Computed values

The reaction Si-O + H2 → Si-H + H-O of one molecule with one Si-O bond in a-Si₄O₅N₂ (at one 1.65 Å bond picked for a low transition state and for a low product, with the attacked Si bonded to 2 O and 2 N, and the leaving O to 2 Si at an angle of 91° to the bond, in the product) was studied in r²SCAN+rVV10 (remark: a learned potential made the glass), where its Bader charge of the attacked Si equals 3.01 e, its Bader charge of the leaving O equals -1.47 e, its Bader charge of the molecule's attacking H equals -0.65 e and its Bader charge of the transferred H equals 0.67 e.